Computed values

Crystal  Space group  Functional  Magnetic moment [μ_B/atom]
cadmium indate (CdIn₂O₄)  Imma, No. 74  r²SCAN  0.00